First-principles data

Calculations on AuScO2 (space group R-3m, #166) with RPA@r²SCAN yield an E_f of -2.41 eV atom⁻¹.
Calculations on MgHg7S4Se4 (space group P3m1, #156) with PBEsol yield an E_f of -0.32 eV atom⁻¹.
Calculations on Ti6Ga2N (space group Fm-3m, #225) with HSE06 yield an E_f of -0.72 eV atom⁻¹.
With MACE-MPA-0 (machine-learned potential), we obtain for HfAs2 (space group Pnma, #62) an E_f of -0.75 eV atom⁻¹.
Calculations on Au3InSn2 (space group P4mm, #99) with rev-vdW-DF2 yield an E_f of -0.08 eV atom⁻¹.
With LDA, we obtain for WMo2TaSe8 (space group P3m1) (remark: doubtful: it includes the strain energy of another functional's geometry) an E_f of -0.67 eV atom⁻¹.
Calculations on Cu3Sb (space group Pm-3m) with MS-PBEl yield an E_f of 0.05 eV atom⁻¹. Experimentally, Cu3Sb (phase not stated) has a formation enthalpy of -2.5 kcal/mol, or -0.0271 eV/atom (298 K).
Calculations on Sr2FeMoSe6 (space group Fm-3m, #225) with PBEsol yield an E_f of -0.71 eV atom⁻¹.
Calculations on Ca2Al2SiGeO8F2 (space group C2, #5) with HSE06 yield an E_f of -3.05 eV atom⁻¹.
Calculations on MgLa2SiS6 (space group R-3) with r2SCAN yield an E_f of -1.70 eV atom⁻¹.
Calculations on K4NiPtSe4 (space group Cm, #8) with PBEsol yield an E_f of -0.82 eV atom⁻¹.
With rev-vdW-DF2, we obtain for Sn2SSe3 (space group Pmn21, #31) an E_f of -0.38 eV atom⁻¹.
Calculations on Ta4SiC2P (space group P-6m2, #187) with PET-OMat-S (machine-learned potential) yield an E_f of -0.64 eV atom⁻¹.
With LDA, we obtain for SnCdSeTe (space group P21/m) (remark: doubtful: it includes the strain energy of another functional's geometry) an E_f of -0.32 eV atom⁻¹.
With PBEsol, we obtain for MgS2O7 (space group P-1, #2) an E_f of -1.79 eV atom⁻¹.
With r2SCAN, we obtain for Ca8Mg6AlCd (space group Cmmm, #65) an E_f of -0.13 eV atom⁻¹.
Calculations on C28F14O6 (space group P21/c) with PBEsol+D3 (remark: doubtful: it includes the strain energy of another functional's geometry) yield an E_f of -0.61 eV atom⁻¹.
With MACE-MPA-0 (machine-learned potential), we obtain for CsRbNiC2 (space group P-6m2, #187) an E_f of 0.13 eV atom⁻¹.
With PBEsol, we obtain for Hf3ZrSb4O2 (space group Amm2, #38) an E_f of -1.00 eV atom⁻¹.
Calculations on Co4PtMn3 (space group R3m, #160) with r2SCAN (remark: doubtful) yield an E_f of 0.02 eV atom⁻¹.
Calculations on HfZr2SSe5 (space group P3m1, #156) with HSE06+D3(BJ) (remark: doubtful: it includes the strain energy of another functional's geometry) yield an E_f of -1.58 eV atom⁻¹.
With r2SCAN, we obtain for Rb2SiAsP (space group Ima2, #46) an E_f of -0.59 eV atom⁻¹.
With LDA, we obtain for AuHgGa2 (space group Cmcm, #63) (remark: doubtful: it includes the strain energy of another functional's geometry) an E_f of -0.20 eV atom⁻¹.
Calculations on cabriite (Pd2CuSn) with r²SCAN-L (remark: doubtful: it includes the strain energy of another functional's geometry) yield an E_f of -0.29 eV atom⁻¹.